First-principles data

[transition-state theory on ωB97M-V//r²SCAN+rVV10] NH2/NH-terminated amorphous Si3N4 (4.3 NH2/nm², 4.3 NH/nm²), methanethiol adsorbed, lateral cell area 1.16 nm², under 10 Pa of gas (remark: not checked against measurements; one patch of a glass that a learned potential made; the slab has a lower form): lg θeq for molecular adsorption at 250 °C, with no reactions considered = -6.9
[transition-state theory on HSE06-D3(BJ)//r²SCAN+rVV10] methyl-functionalized amorphous SiO2 (model of SiOCH) with 2.8 Si-CH3/nm² and 1.4 OH/nm², bis(ethylcyclopentadienyl)ruthenium adsorbed on a full inhibitor layer of (dimethylamino)dimethyl(octyl)silane (bound by SiMe2(nOct)(NMe2) + H* → SiC10H23* + C2H7N; 0.7 per nm²), lateral cell area 1.45 nm², under 10 Pa of gas (remark: not checked against measurements; one patch of a glass that a learned potential made; the slab may have a lower form; with estimated vibrations): lg θeq for molecular adsorption at 250 °C, with no reactions considered = -8.1
[transition-state theory on rev-vdW-DF2//r²SCAN+rVV10] bare W(110) surface, tris(dimethylamino)silane adsorbed on a full inhibitor layer of butanethiol (bound by BuSH → C4H9* + S* + ½ H2; 2.7 per nm²), lateral cell area 1.48 nm², under 10 Pa of gas (remark: not checked against measurements; with estimated vibrations): lg θeq for molecular adsorption at 250 °C, with no reactions considered = -7.4
[transition-state theory on HSE06-D3(BJ)//r²SCAN+rVV10] amorphous TiO2 surface with an OH density of 4.1 nm⁻², H2O adsorbed on a full inhibitor layer of (dimethylamino)trimethylsilane (bound by SiMe3(NMe2) + H* → SiC3H9* + C2H7N; 3.4 per nm²), lateral cell area 1.46 nm², under 10 Pa of gas (remark: r2SCAN+rVV10 missed its lab check on layers' densities and losses; one patch of a glass that a learned potential made): lg θeq for molecular adsorption at 250 °C, with no reactions considered = -7.7
[transition-state theory on r²SCAN+rVV10] bare Cu(111) surface, bis(cyclopentadienyl)ruthenium adsorbed, lateral cell area 0.88 nm², under 10 Pa of gas: lg θeq for molecular adsorption at 250 °C, with no reactions considered = -4.8
[transition-state theory on r²SCAN+rVV10] model native oxide of Mo: a-MoO3, 4.1 OH nm⁻², tricarbonyl(trimethylenemethane)ruthenium adsorbed on a full inhibitor layer of acetic acid (bound by AcOH + OH* → C2H3O2* + H2O; 4.1 per nm²), lateral cell area 1.46 nm², under 10 Pa of gas (remark: not checked against measurements; a structure isn't fully relaxed; one patch of a glass that a learned potential made; the reference layer relaxed to a lower form; with estimated vibrations): lg θeq for molecular adsorption at 250 °C, with no reactions considered = -8.6
[transition-state theory on ωB97M-V//r²SCAN+rVV10] amorphous HfO2 surface with an OH density of 6.7 nm⁻², bis(ethylcyclopentadienyl)ruthenium adsorbed on a full inhibitor layer of bis(dimethylamino)dimethylsilane (bound by SiMe2(NMe2)2 + H* → SiC4H12N* + C2H7N; 1.7 per nm²), lateral cell area 1.19 nm², under 10 Pa of gas (remark: not checked against measurements; one patch of a glass that a learned potential made; with estimated vibrations): lg θeq for molecular adsorption at 250 °C, with no reactions considered = -6.3
[transition-state theory on rev-vdW-DF2//r²SCAN+rVV10] bare cubic TaN(100), distorted, Mo(CO)6 adsorbed, lateral cell area 1.54 nm², under 10 Pa of gas (remark: not checked against measurements; a structure isn't fully relaxed; its electronic state is in doubt; the ideal slab's distortion is peculiar to this cell): lg θeq for molecular adsorption at 250 °C, with no reactions considered = 0.0
[transition-state theory on rev-vdW-DF2//r²SCAN+rVV10] bare Pt(111) surface, MoF6 adsorbed, lateral cell area 1.07 nm², under 10 Pa of gas (remark: this method missed its lab check on desorption; a structure isn't fully relaxed; its electronic state is in doubt): lg θeq for molecular adsorption at 250 °C, with no reactions considered = -8.1
[transition-state theory on r²SCAN+rVV10] clean C54-TiSi2(001), dichlorobis(cyclopentadienyl)hafnium adsorbed, lateral cell area 1.57 nm², under 10 Pa of gas (remark: not checked against measurements; the adsorbed molecule has a nearly broken bond; the slab has a lower form): lg θeq for molecular adsorption at 250 °C, with no reactions considered = 0.0
[transition-state theory on HSE06-D3(BJ)//r²SCAN+rVV10] amorphous WO3, OH coverage 4.1 nm⁻² (native WOx model), methoxo(methyl)bis(methylcyclopentadienyl)hafnium adsorbed, lateral cell area 1.46 nm², under 10 Pa of gas (remark: not checked against measurements; one patch of a glass that a learned potential made): lg θeq for molecular adsorption at 250 °C, with no reactions considered = -4.3
[transition-state theory on r²SCAN+rVV10] H-terminated Si(110) (one H per top-layer Si atom), BCl3 adsorbed, lateral cell area 1.25 nm², under 10 Pa of gas (remark: not checked against measurements): lg θeq for molecular adsorption at 250 °C, with no reactions considered = -9.4
[transition-state theory on r²SCAN+rVV10] bare Ru(0001), bis(cyclopentadienyl)ruthenium adsorbed on a full inhibitor layer of pyridine (bound by pyridine → pyridine*; 2.5 per nm²), less one molecule per cell,, 1.57 nm² cell, gas at 10 Pa (remark: not checked against measurements; with estimated vibrations): lg θeq for molecular adsorption at 250 °C, with no reactions considered = -4.5
[transition-state theory on optB88-vdW//r²SCAN+rVV10] bare Mo(110) surface, dicarbonyl(methylcyclopentadienyl)(nitrosyl)molybdenum adsorbed on a full inhibitor layer of bis(dimethylamino)dimethylsilane (bound by SiMe2(NMe2)2 → SiC6H17N2* + ½ H2; 2.0 per nm²), lateral cell area 1.54 nm², under 10 Pa of gas (remark: not checked against measurements; with estimated vibrations): lg θeq for molecular adsorption at 250 °C, with no reactions considered = -6.6
[transition-state theory on ωB97M-V//r²SCAN+rVV10] amorphous Al2O3 surface with an OH density of 7.2 nm⁻², H2 adsorbed on a full inhibitor layer of CF3COOH (bound by CF3COOH + OH* → C2O2F3* + H2O; 3.6 per nm²), lateral cell area 1.11 nm², under 10 Pa of gas (remark: r2SCAN+rVV10 missed its lab check on layers' densities and losses; one patch of a glass that a learned potential made; the slab has a lower form): lg θeq for molecular adsorption at 250 °C, with no reactions considered = -7.8
[transition-state theory on optB88-vdW//r²SCAN+rVV10] amorphous Si2N2O (1.7 NH2/nm², 3.4 OH/nm², 3.4 NH/nm²), BCl3 adsorbed, lateral cell area 1.18 nm², under 10 Pa of gas (remark: not checked against measurements; includes a surface proton's move; one patch of a glass that a learned potential made; the slab has a lower form): lg θeq for molecular adsorption at 250 °C, with no reactions considered = -0.1
[transition-state theory on ωB97M-V//r²SCAN+rVV10] amorphous Ta2O5 surface with an OH density of 4.7 nm⁻², tetrakis(dimethylamido)hafnium adsorbed on a full inhibitor layer of butylphosphonic acid (bound by BuPO3H2 + OH* → PC4H10O3* + H2O; 4.7 per nm²), lateral cell area 1.27 nm², under 10 Pa of gas (remark: not checked against measurements; one patch of a glass that a learned potential made; the slab has a lower form; with estimated vibrations): lg θeq for molecular adsorption at 250 °C, with no reactions considered = -8.1
[transition-state theory on HSE06-D3(BJ)//r²SCAN+rVV10] Cu2O(100) with 5.6 bridging OH per 100 Å² (model for the native oxide on copper), bis(ethylcyclopentadienyl)ruthenium adsorbed on a full inhibitor layer of bis(dimethylamino)dimethylsilane (bound by SiMe2(NMe2)2 + H* → SiC4H12N* + C2H7N; 1.4 per nm²), lateral cell area 1.43 nm², under 10 Pa of gas (remark: not checked against measurements; with estimated vibrations): lg θeq for molecular adsorption at 250 °C, with no reactions considered = -6.3
[transition-state theory on ωB97M-V//r²SCAN+rVV10] hydroxylated m-ZrO2(-111) with 4.5 bridging OH/nm², MoO2Cl2 adsorbed on a full inhibitor layer of acetic acid (bound by AcOH + OH* → C2H3O2* + H2O; 4.5 per nm²), lateral cell area 1.33 nm², under 10 Pa of gas (remark: not checked against measurements; with estimated vibrations): lg θeq for molecular adsorption at 400 °C, with no reactions considered = -0.2
[transition-state theory on r²SCAN+rVV10] bare TiN(100), tricarbonyl(2,3-dimethylbutadiene)ruthenium adsorbed on a full inhibitor layer of 3-hexyne (bound by hexyne → C6H9* + ½ H2; 2.8 per nm²), 1.78 nm² cell, gas at 10 Pa (remark: not checked against measurements; its electronic state is in doubt; with estimated vibrations): lg θeq for molecular adsorption at 250 °C, with no reactions considered = -9.1